compound, symmetry, case, method, remark, E_form [eV]
hexagonal In3 Pt1 Sn2 Y3, "P6̄2m, No. 189", "neutral vacancy on the Sn sublattice, Sn-rich conditions", r²SCAN, "ends as Pt on Sn's site, 4.9 Å from a vacancy of Pt", 0.15
tetragonal F6 Li2 Rh1, "P4₂/mnm, No. 136", "neutral vacancy on the Rh sublattice, Rh-rich conditions", r²SCAN, "ends as another defect, in which one Li atom has moved into the empty site", 9.40
hexagonal La1 Ni5 Sn1, "P6₃/mmc, No. 194", "neutral vacancy on the La sublattice, under lanthanum-rich conditions, on the 2c site at fractional coordinates 1/3, 2/3, 0.25", r²SCAN, "ends as Ni on La's site, 4.9 Å from a vacancy of Ni", 3.21
pyrochlore Sc₂Si₂O₇, "Fd3̄m, No. 227", "neutral vacancy on the Si sublattice, Si-rich conditions", r²SCAN, -, 13.89
wurtzite-stannite Cu₂CdSiS₄, -, "neutral vacancy on the Si sublattice, Si-rich conditions", r²SCAN, ends as Cu on Si's site beside a vacancy of Cu, 3.38
pyrite-type GeN₂, -, "neutral vacancy on the Ge sublattice, Ge-rich conditions", r²SCAN, -, 6.37
2H-SiC, -, "neutral vacancy on the C sublattice, C-rich conditions", r²SCAN, -, 5.07
PrNiZn, P-62m, "neutral Zn vacancy, Zn-rich", r²SCAN, "ends as Ni on Zn's site, 2.9 Å from a vacancy of Ni", 0.86
hexagonal Cr1 Nb3 S6, "P6₃22, No. 182", "neutral vacancy on the Nb sublattice, 4f position, fractional coordinates 1/3, 2/3, 0.5, niobium-rich environment", r²SCAN, "ends as Cr on Nb's site, 4.5 Å from a vacancy of Cr", 3.80
Y5Si2Bi, I4/mcm, "neutral Bi vacancy, Bi-rich", r²SCAN, "ends as Si on Bi's site, 4.5 Å from a vacancy of Si", 3.58
stannite Cu2ZnGeS4, I-42m, "neutral Ge vacancy, Ge-rich", r²SCAN, ends as Cu on Ge's site beside a vacancy of Cu, 2.16
rhombohedral B6 Ca1 O18 Sr6 Zr1, "R3̄, No. 148", "neutral vacancy on the Ca sublattice, Ca-rich conditions", r²SCAN, ends as Sr on Ca's site beside a vacancy of Sr, 10.33
ScPdPtGa, F-43m, "neutral Pt vacancy, Pt-rich", r²SCAN, ends as Pd on Pt's site beside a vacancy of Pd, 1.01
cubic Ga1 In7 P8, "F4̄3m, No. 216", "neutral vacancy on the Ga sublattice, Ga-rich conditions", r²SCAN+rVV10, ends as P on Ga's site beside a vacancy of P, 4.09
monoclinic Bi2 O10 Se3, "C2/c, No. 15", "neutral vacancy on the Se sublattice, 8f position, fractional coordinates 0.13, 0.43, 0.47, selenium-rich environment", r²SCAN, -, 3.76
cubic As1 In4 P3, "P4̄3m, No. 215", "neutral vacancy on the In sublattice, In-rich conditions", r²SCAN+rVV10, ends as As on In's site beside a vacancy of As, 3.80
orthorhombic Ni2 Si1 Y1, "Pnma, No. 62", "neutral vacancy on the Si sublattice, Si-rich conditions", r²SCAN, ends as Ni on Si's site beside a vacancy of Ni, 2.91
stannite Cu2CdSnS4, I-42m, "neutral Sn vacancy, Sn-rich", r²SCAN, ends as Cu on Sn's site beside a vacancy of Cu, 2.36
half-Heusler MgNiSb, "F4̄3m, No. 216", "neutral vacancy on the Sb sublattice, Sb-rich conditions", r²SCAN, ends as Ni on Sb's site beside a vacancy of Ni, 3.10
tetragonal Cu4 Sc1 Y3, "P4/mmm, No. 123", "neutral vacancy on the Sc sublattice, Sc-rich conditions", r²SCAN, ends as Y on Sc's site beside a vacancy of Y, 1.75
hexagonal Al1 Hf1 Ni1, "P6̄2m, No. 189", "neutral vacancy on the Hf sublattice, Hf-rich conditions", r²SCAN, ends as Ni on Hf's site beside a vacancy of Ni, 3.42
tetragonal B1 Cu2 In1 S4, "I4̄, No. 82", "neutral vacancy on the In sublattice, In-rich conditions", r²SCAN, ends as Cu on In's site beside a vacancy of Cu, 1.99
hexagonal Nb4 S8 V1, "P6₃/mmc, No. 194", "neutral vacancy on the Nb sublattice, Wyck. 2b, frac. coords. 0 0 0.25, Nb-rich environment", r²SCAN, ends as V on Nb's site beside a vacancy of V, 3.99
tetragonal B2 Fe1 W2, "P4/mbm, No. 127", "neutral vacancy on the W sublattice, W-rich conditions", r²SCAN, -, 2.43
Mg3IrO6, R-3, "neutral Ir vacancy, site 3a at 0 0 0, Ir-rich", r²SCAN, -, 9.01
orthorhombic Cu2 O5 Sc2, "Pna2₁, No. 33", "neutral vacancy on the Sc sublattice, 4a site (0.21, 0.28, 0.39), Sc-rich conditions", r²SCAN, "ends as Cu on Sc's site, 4.5 Å from a vacancy of Cu", 10.64
B1 HoTe, -, "neutral vacancy on the Ho sublattice, Ho-rich conditions", r²SCAN+rVV10, -, 0.01
triclinic Hf1 O4 Ti1, "P1, No. 1", "neutral vacancy on the O sublattice, 1a site (0.26, 0.57, 0.16), O-rich conditions", r²SCAN, -, 5.88
tetragonal Cu1 In1 Mg2 S4, "I4̄2m, No. 121", "neutral vacancy on the In sublattice, In-rich conditions", r²SCAN, ends as Cu on In's site beside a vacancy of Cu, 3.41
hexagonal Nb3 Ni1 S6, "P6₃22, No. 182", "neutral vacancy on the Nb sublattice, 2a site (0, 0, 0), Nb-rich conditions", r²SCAN, "ends as Ni on Nb's site, 4.5 Å from a vacancy of Ni", 4.38
hexagonal Fe6 Ge6 Mn1, "P6/mmm, No. 191", "neutral vacancy on the Fe sublattice, Fe-rich conditions", r²SCAN, "ends as Mn on Fe's site, 4.8 Å from a vacancy of Mn", 0.39
rhombohedral Al1 As2 In1, "R3m, No. 160", "neutral vacancy on the Al sublattice, Al-rich conditions", r²SCAN+rVV10, ends as As on Al's site beside a vacancy of As, 3.75